r2SCAN shifted to the HSE06 gap predicts that BaBi2O6 (Fddd, No. 70) has a refractive index at 589 nm for light polarized along a of 2.12, a n (E ∥ b, λ = 589 nm) of 2.09 and a RI at 589 nm (along c) of 2.11.

r2SCAN+rVV10 shifted to the HSE06 gap gives Tl2PbThS4 (P2/m, No. 10) a refractive index (589 nm, 24° from c) of 3.08, a n (E ∥ b, λ = 589 nm) of 3.16 and an index of refraction at 589 nm along a principal axis tilted 42° from a of 3.19.

r2SCAN+rVV10 shifted to the HSE06 gap gives Na3MnNp2Se6 (C2/m, No. 12) a n (E ∥ b, λ = 589 nm) of 2.13, a refractive index at 589 nm for light polarized along a of 2.14 and a refractive index at 589 nm normal to the ab plane of 2.34.

r2SCAN shifted to the HSE06 gap predicts that Y11Ta5O28 (Pm, No. 6) has an index of refraction at 589 nm along a principal axis tilted 29° from a of 2.17, a refractive index (589 nm, 29° from c) of 2.27 and a n (E ∥ b, λ = 589 nm) of 2.46.

r2SCAN shifted to the HSE06 gap predicts that Ag2Be2F7 (C2/m, No. 12) has a n (E ∥ b, λ = 589 nm) of 0.32, an index of refraction at 589 nm along a principal axis tilted 33° from a of 1.46 and a refractive index (589 nm, 48° from c) of 1.60.

r2SCAN+rVV10 shifted to the HSE06 gap predicts that KGaPaBr6 (P-31c, No. 163) has a RI at 589 nm (polarization ⊥ c) of 1.83 and a RI at 589 nm (along c) of 1.78.

r2SCAN shifted to the HSE06 gap predicts that Ba3In4O9 (R32, No. 155) has a RI at 589 nm (polarization ⊥ c) of 2.05 and a RI at 589 nm (along c) of 2.10.

r2SCAN+U shifted to the HSE06 gap predicts that TlMnP3O9 (Pnma) has a refractive index at 589 nm for light polarized along a of 1.67, a n (E ∥ b, λ = 589 nm) of 1.64 and a RI at 589 nm (along c) of 1.66.

r2SCAN+rVV10 shifted to the HSE06 gap predicts that ordered K1.5Na0.5ZrTe3 (C2/m, No. 12) has a refractive index at 589 nm for light polarized along a of 3.81, a n (E ∥ b, λ = 589 nm) of 3.67 and a refractive index at 589 nm normal to the ab plane of 3.54.

r2SCAN+rVV10 shifted to the HSE06 gap gives CsBaPSe4 (P21/m, No. 11) a refractive index (589 nm, 50° from c) of 2.27, an index of refraction at 589 nm along a principal axis tilted 30° from a of 2.35 and a n (E ∥ b, λ = 589 nm) of 2.38.

r2SCAN shifted to the HSE06 gap with spin–orbit coupling predicts that PbLu2Te4 (P2/m, No. 10) has an index of refraction at 589 nm along a principal axis tilted 34° from a of 3.72, a n (E ∥ b, λ = 589 nm) of 3.77 and a refractive index (589 nm, 16° from c) of 3.93.

r2SCAN+rVV10 shifted to the HSE06 gap gives RbAgTiBr6 (P312, No. 149) a RI at 589 nm (polarization ⊥ c) of 2.94 and a RI at 589 nm (along c) of 2.18.

r2SCAN shifted to the HSE06 gap predicts that CsKGeF6 (P312) has a RI at 589 nm (polarization ⊥ c) of 1.37 and a RI at 589 nm (along c) of 1.36.

r2SCAN shifted to the HSE06 gap gives K2TlPdF6 (C2/m, No. 12) a n (E ∥ b, λ = 589 nm) of 1.91, an index of refraction at 589 nm along a principal axis tilted 11° from a of 1.92 and a refractive index (589 nm, 19° from c) of 2.04.

r2SCAN shifted to the HSE06 gap gives samarium triformate (R3m, No. 160) a RI at 589 nm (polarization ⊥ c) of 1.73 and a RI at 589 nm (along c) of 1.71.

r2SCAN+rVV10 shifted to the HSE06 gap predicts that BaSb2F8 (C2/m, No. 12) has a refractive index (589 nm, 15° from c) of 1.65, an index of refraction at 589 nm along a principal axis tilted 25° from a of 1.73 and a n (E ∥ b, λ = 589 nm) of 1.74.

r2SCAN+rVV10 shifted to the HSE06 gap predicts that LiIn5Cl6 (C2/m, No. 12) has a refractive index at 589 nm normal to the bc plane of 2.54, a RI at 589 nm (along c) of 2.92 and a n (E ∥ b, λ = 589 nm) of 3.95.

r2SCAN shifted to the HSE06 gap gives Tl2AgNp3O12 (R-3m) a RI at 589 nm (polarization ⊥ c) of 2.54 and a RI at 589 nm (along c) of 2.40.

r2SCAN+rVV10 shifted to the HSE06 gap gives Cs4(O2)F3 (C2/c, No. 15) a n (E ∥ b, λ = 589 nm) of 1.56, a refractive index (589 nm, 20° from c) of 1.57 and an index of refraction at 589 nm along a principal axis tilted 41° from a of 1.61.

r2SCAN+rVV10 shifted to the HSE06 gap gives MgHg2Se3 (Imm2, No. 44) a refractive index at 589 nm for light polarized along a of 2.95, a n (E ∥ b, λ = 589 nm) of 2.87 and a RI at 589 nm (along c) of 2.90.

r2SCAN+U+rVV10 shifted to the HSE06 gap predicts that FePtCl6 (C2/c) has a refractive index (589 nm, 36° from c) of 2.32, an index of refraction at 589 nm along a principal axis tilted 36° from a of 2.39 and a n (E ∥ b, λ = 589 nm) of 2.48.

r2SCAN+rVV10 shifted to the HSE06 gap gives C12H9CdCl2N3 (P-1) an index of refraction at 589 nm along a principal axis tilted 33° from a of 1.66, a refractive index (589 nm, 24° from c) of 1.99 and a principal refractive index at 589 nm (40° from b) of 2.36.

r2SCAN shifted to the HSE06 gap predicts that AgCrZrSe4 (Imma, No. 74) has a refractive index at 589 nm for light polarized along a of 3.38, a n (E ∥ b, λ = 589 nm) of 3.61 and a RI at 589 nm (along c) of 3.82.

r2SCAN shifted to the HSE06 gap with spin–orbit coupling gives IrAsCl2 (P3m1) a RI at 589 nm (polarization ⊥ c) of 2.79 and a RI at 589 nm (along c) of 2.56.